Simulation summary

1. ZrCo<sub>4</sub>P<sub>2</sub> (#136): PBEsol a 6.815 Å, lattice parameter c 3.492 Å, density ρ 7.963 g/cm3, average nearest-neighbor distance ⟨d<sub>NN</sub>⟩ 2.274 Å, smallest interatomic separation 2.209 Å
2. beta-tungsten disilicide, substitutional Te impurity at the W site, 1 in 9: r²SCAN50 calculated largest gap near E<sub>F</sub> 1.437 eV, calculated E<sub>gap</sub> (HOMO-LUMO) 1.437 eV; vs measured: WSi2 (hexagonal, P6222): band gap 0.4 eV (film, thermal gap from intrinsic region above 800 K, metastable phase, sheet resistivity vs temperature)
3. Nb<sub>8</sub>V (#139), neutral vacancy on the Nb sublattice (14-fold site), 27-atom cell: HSEsol average DOS within approximately ±0.4 eV of the Fermi level 1.123 states/eV per atom
4. Ru<sub>2</sub>Ir<sub>2</sub>Co(11-20) surface (#160), 5.3 Å film: r2SCAN (remark: doubtful) E<sub>vac</sub> − E<sub>F</sub> 4.74 eV
5. Ba<sub>3</sub>RuFe<sub>2</sub>O<sub>9</sub> (#164), substitutional Os impurity at the Fe site, 1 in 4: r2SCAN average DOS within approximately ±0.4 eV of the Fermi level 0.272 states/eV per atom, maximum local spin moment 3.961 μ_B
6. Mo<sub>3</sub>VS<sub>7</sub>Te (#6), substitutional Br impurity at the S site (site 7 of 7), 1 in 14: r²SCAN+D3(BJ) a 5.571 Å, lattice parameter b 3.222 Å, lattice parameter c 12.59 Å, ⟨d<sub>NN</sub>⟩ (dopant site, 3-fold coordination) 2.576 Å, relative change in volume per atom 1.783 %
7. InAl<sub>3</sub>GaSb<sub>5</sub> (#8): GW (G₀W₀@r²SCAN) median of the energy distribution of optical transitions 4.228 eV
8. Li<sub>2</sub>PdTeO<sub>6</sub> (#146), neutral Te antisite on the Pd site, 40-atom cell, from the pure elements: SevenNet-l3i5 (machine-learned potential) defect formation enthalpy ΔH<sub>f</sub> -1.92 eV
9. VPtSe₃Te (#6), isolated sheet, layer count 1: TM net magnetic moment μ 0.17 Bohr magnetons per atom
10. Ta3NbMo4 (P4/mmm): r2SCAN average DOS within approximately ±0.4 eV of the Fermi level 0.707 states/eV per atom
11. LaY<sub>2</sub>Ga<sub>2</sub> (#69): PET-MAD-S 1.6 (machine-learned potential) average volume per atom 27.4 Å^3/atom
12. GdZnAsO (P4/nmm): PET-OMat-S (machine-learned potential) average volume per atom 18.0 Å^3/atom
13. MgZn<sub>2</sub>N<sub>2</sub> (#164): PBEsol enthalpy of formation -0.26 eV per atom
14. NaCl-type tin selenide, substitutional Li impurity at the Sn site, 1 in 16: TM (remark: doubtful: it includes the strain energy of another functional's geometry) substitutional energy -1.21 eV
15. NaBa2O6I (Fm-3m), (110) surface, 11.7 Å film: r2SCAN EA 2.92 eV
16. B2 neptunium arsenide(110) surface, 14.6 Å film: MS-PBEl net magnetic moment μ 2.01 Bohr magnetons per atom
17. ScRh<sub>3</sub>Si<sub>7</sub> (#167), substitutional Zn impurity at the Si site (9-fold site), 1 in 28: vdW-DF2 (remark: doubtful: it includes the strain energy of another functional's geometry) substitutional energy -0.31 eV
18. La<sub>2</sub>Ni<sub>3</sub>PtSi<sub>4</sub> (#115): r2SCAN average volume per atom 16.5 Å^3/atom
19. Zn<sub>4</sub>PS<sub>2</sub>Cl (#139): SevenNet-0 (machine-learned potential) enthalpy of formation -0.42 eV per atom
20. SnSi<sub>2</sub>Ge<sub>3</sub> (#186): SCAN0 (remark: doubtful) calculated largest gap near E<sub>F</sub> 0.758 eV, calculated E<sub>gap</sub> (HOMO-LUMO) 0.758 eV
21. dizirconium silicide (#140): HSE06 average DOS within approximately ±0.4 eV of the Fermi level 0.397 states/eV per atom
22. Ca<sub>2</sub>MgRh<sub>3</sub>(10-10) surface (#194), 4.7 Å film: r²SCAN+rVV10 E<sub>vac</sub> − E<sub>F</sub> 2.84 eV
23. HfTe<sub>3</sub>Se (#40): PBEsol B<sub>0</sub> 30 GPa
24. hexagonal hafnium diboride, substitutional F impurity at the B site, 1 in 16: r2SCAN substitutional energy 3.24 eV